Compound	Case	Functional	Remark	Result
gaseous SbFBr	name: bromofluoroantimony	ωB97M-V//ωB97X-D3(BJ)	not checked against measurements	IE_v 8.46 eV; adiabatic ionization potential 8.35 eV; EA_v 1.52 eV
gaseous ZrCl3(OAc)	name: (acetato)trichlorozirconium	B2GP-PLYP-D3(BJ)//ωB97X-D3(BJ)	not checked against measurements	IE_v 11.31 eV; adiabatic ionization potential 10.32 eV; EA_v 0.70 eV; AEA 1.20 eV; vertical electron detachment energy of the anion 1.73 eV
gaseous SnMeBr	name: bromo(methyl)tin	PBE0-D3(BJ)//ωB97X-D3(BJ)	not checked against measurements	IE_v 8.57 eV; adiabatic ionization potential 8.32 eV; EA_v 1.11 eV; AEA 1.28 eV; vertical electron detachment energy of the anion 1.35 eV
gaseous BMe	name: methylboron	r2SCAN-D4//ωB97X-D3(BJ)	this method's mean absolute error is over its lab check's limit	IE_v 8.42 eV